Calculated properties

Compound; System; Theory; Remark; Result
amorphous SiO2; reaction Si-O + NH3 → Si-NH2 + H-O of one molecule with one Si-O bond, at one 1.63 Å bond picked as typical, with the attacked Si bonded to 4 O, and the leaving O to 2 Si at an angle of 125° to the bond; r²SCAN+rVV10; "this method missed its lab check on reaction energies; a learned potential made the glass; other bonds change too"; reaction energy ΔE referenced to the isolated molecule and the bare glass, negative if favorable 0.90 eV
a-InGaZnO4 (cooling rate 3 K/ps); "O atom (bonded to 3 In and 1 Ga; 3.23 Å from the defect) at an O vacancy holding two H (charge +2; as one H on metal and a hydroxyl; the missing O was bonded to 2 In and 1 Ga; nearest metals Ga at 1.9 Å, In at 2.0 Å, In at 2.3 Å, Ga at 3.3 Å and Zn at 3.6 Å)"; DFT (r2SCAN); "such values missed their lab check; a learned potential made the glass"; "oxygen-17 quadrupolar coupling C_Q 4.77 MHz; η (EFG) 0.10"
hydrogenated amorphous silicon carbonitride (SiCN:H) with 39% H (modelled as Si36N22C28H54); reaction Si-N + H2S → Si-SH + H-N of one molecule with one Si-N bond, at one 1.71 Å bond picked for a low transition state, with the attacked Si bonded to 4 N, and the leaving N to 1 H and 2 Si at angles of 112° and 127° to the bond; PBE0-D3(BJ) on r²SCAN+rVV10 geometries; "not checked against measurements; the glass is a bond-switching model"; pre-reactive complex energy relative to the separated reactants (free molecule and empty glass) -0.46 eV
the gas-phase reaction CH3CH(CH3)NHCCH → CH3CHCH3 + CHCNH; -; ωB97M-V//PBE0-D3(BJ); not checked against measurements; heat of reaction, ΔH, at 298 K 284.3 kJ/mol
a-Al2O3 with a surface OH coverage of 7.2 per nm²; "reaction O-H* + MoO2Cl2 → O-MoO2Cl* + HCl at a full inhibitor layer of (diethylamino)trimethylsilane (bound by SiMe3(NEt2) + H* → SiC3H9* + C4H11N; 2.7 per nm²), less one molecule per cell,, A = 1.11 nm², P = 10 Pa"; transition-state theory on optB88-vdW//r²SCAN+rVV10; "not checked against measurements; one patch of a glass that a learned potential made; the slab has a lower form; with estimated vibrations"; "kB T² d ln k/dT for the reaction from the adsorbed state at 400 °C 1.13 eV; log10 of the first-order rate constant for reaction of the adsorbed species, in s⁻¹, at 400 °C 4.8; log10 of the rate constant of the reverse reaction in s⁻¹ at 400 °C 8.0; Ea for desorption of the gaseous product (Arrhenius, 400 °C) 0.41 eV; decadic logarithm of the rate constant for release of the gaseous product from the surface in s⁻¹ at 400 °C 12.5; log10 of the probability of reaction per gas-surface collision at 400 °C -4.1"
polar orthorhombic HfO2 (space group Pca2_1) with 12.5% of the cations replaced by Ga and 12.5% by Nb; zero external stress, one special quasi-random Hf24Ga4Nb4O64 cell, domain-wall-free switching with interchange of the spacer and polar layers; r²SCAN+rVV10; "this method missed its lab check; real films switch at far lower fields"; "intrinsic coercive field for forward switching, from the steepest slope of the energy path 10.2 MV/cm; intrinsic coercive field for backward switching, from the steepest slope of the energy path 7.0 MV/cm"
reaction Mo(CH3NCH2)(N(CH3)2)3* → Mo(N(CH3)2)3* + CH3NCH2* on Si-terminated tetragonal MoSi2(112); -; harmonic transition-state theory on RPBE//rev-vdW-DF2; "the saddle has no imaginary mode on a rigid slab; the surface itself rearranges"; "log10 of the forward rate coefficient in s⁻¹ at 200 °C 4.1; log10 of the forward rate coefficient in s⁻¹ at 300 °C 5.5; log10 of the forward rate coefficient in s⁻¹ at 400 °C 6.5; lg(k_rev/s⁻¹) at 300 °C, site-normalised, unit coverages -11.9"
In-Ga-O in the amorphous phase (In:Ga at. ratio 3:1); "In atom (neighbours O at 2.09, 2.10, 2.12, 2.23 and 2.36 Å; nearest metal In at 3.07 Å; 4.68 Å from the defect) at an O vacancy (charge +1; the missing O was bonded to 3 In and 1 Ga; nearest metals Ga at 1.8 Å, In at 2.3 Å, In at 2.4 Å, In at 3.2 Å and In at 3.7 Å)"; DFT (r2SCAN); "a learned potential made the glass; it may ionize in a larger cell; this form is never the stable one in HSE06"; "s-projected atomic spin population (PAW sphere) 0.004 electrons; atomic p spin population (PAW sphere) 0.002 electrons; d contribution to the atomic spin moment inside the PAW sphere 0.001 electrons"
Y + La system (two neutral atoms in free space); lowest electronic state found, head-on collision, vs. center-of-mass energy; scalar-relativistic CCSD(T); not checked against measurements; "distance of closest approach r0 at E = 1 eV 2.160 Å; distance of closest approach r0 at E = 3 eV 2.046 Å; distance of closest approach r0 at E = 10 eV 1.837 Å; distance of closest approach r0 at E = 30 eV 1.574 Å; distance of closest approach r0 at E = 100 eV 1.262 Å; distance of closest approach r0 at E = 300 eV 0.976 Å"
gas-phase reaction Ti(NCO)(NMe2)3 → Ti(NMe2)3 + NCO; -; CCSD(T)//PBE0-D3(BJ); not checked against measurements; BDE at 298 K 497.5 kJ/mol
gaseous SnCl3(O2CH); name: trichloro(formato)tin; ωB97X-D3(BJ); -; "smallest Cl–Sn–O valence angle 89 deg; largest Cl–Sn–O bond angle 154 deg; O-Sn-O bond angle 59 deg"
the reaction Ti(NH2)CpCl* → TiCp(NH)Cl* + H* on N/Ti-terminated TiN(100); -; harmonic transition-state theory on optB88-vdW//rev-vdW-DF2; the same calculation in rev-vdW-DF2 missed its lab check on barriers; "log10 of the forward rate coefficient in s⁻¹ at 200 °C 2.5; log10 of the forward rate coefficient in s⁻¹ at 300 °C 4.3; log10 of the forward rate coefficient in s⁻¹ at 400 °C 5.5; lg(k_rev/s⁻¹) at 300 °C, site-normalised, unit coverages 6.5"
(2×2)-O_hcp/Ru(0001) at θ_O = 0.25; Ru atom (bonded to 4 O) of intact adsorbed RuO4, areal coverage of 0.99 per square nanometer; r²SCAN ΔSCF on r²SCAN+rVV10 geometries; "not checked against measurements; partly dissociated, with a bond stretched by over 18%; at best metastable, as a reacted form is lower; less sure for a transition metal in a compound"; "EB(Ru 3d5/2) + Φ(adsorbate-free surface) − EB(Ru 3d5/2 of Ru bonded to 4 O in gas-phase RuO4) -9.03 eV; initial-state Ru 3d5/2 CLS vs Ru bonded to 4 O in RuO4(g), after adding Φ of the adsorbate-free surface -4.99 eV; core-hole screening part of ΔEB(Ru 3d5/2) relative to Ru coordinated by 4 O in RuO4(g), with the adsorbate-free work function Φ added -4.04 eV"
tetragonal (P42/nmc) ZrO2:Sb with Sb at a cation-site fraction of 18.8% and compensating V_O at an O-site fraction of 4.69%; unstressed, disorder represented by a single Zr26Sb6O61 quasirandom cell; DFT-LDA; "the same calculation in r2SCAN+rVV10 missed its lab check; the tetragonal cell is distorted, and is tetragonal only on average"; relative energy (polar Pca2_1 phase = 0) -39.2 meV per formula unit
amorphous mixed oxide of indium, gallium and zinc in the atomic proportions 1:4:1; "O atom (bonded to 2 In, 1 Ga and 1 Zn; 3.58 Å from the defect) at an O vacancy holding one H (charge -1; as H on metal; the missing O was bonded to 1 In and 2 Ga; nearest metals Ga at 1.4 Å, In at 1.9 Å, Ga at 2.1 Å, In at 3.4 Å and Ga at 3.5 Å)"; DFT (r2SCAN); "such values missed their lab check; a learned potential made the glass; metals trap two of the electrons, and in HSE06 such forms are almost never as stable as charge +1"; "oxygen-17 quadrupolar coupling C_Q -3.66 MHz; η (EFG) 0.37"
amorphous Si3N4 with 4.3 NH2 and 4.3 NH per nm²; "RuO4 adsorbed on a full inhibitor layer of HCOOH (bound by HCOOH + NH2* → CHO2* + NH3; 4.3 per nm²), less one molecule per cell,, 1.16 nm² cell"; transition-state theory on r²SCAN+rVV10; "not checked against measurements; one patch of a glass that a learned potential made; the slab has a lower form; with estimated vibrations"; "Arrhenius Ea for molecular desorption at 250 °C 0.55 eV; log10 of the prefactor of molecular desorption in s⁻¹ at 250 °C 15.4; log10 of the molecular desorption rate constant in s⁻¹ at 150 °C 8.8; log10 of the molecular desorption rate constant in s⁻¹ at 250 °C 10.1; log10 of the molecular desorption rate constant in s⁻¹ at 350 °C 10.9"